Computed values

GGA-PBEsol run on La2CoNi7Zn2 [P-6m2], +3% biaxial strain in the (0001) plane finished: strain normal to the (0001) plane = -2.097 %
r2SCAN meta-GGA run on HfTa4W2C7 [R3m], +0.75% biaxial strain in the (0001) plane finished: strain normal to the (0001) plane = -0.621 %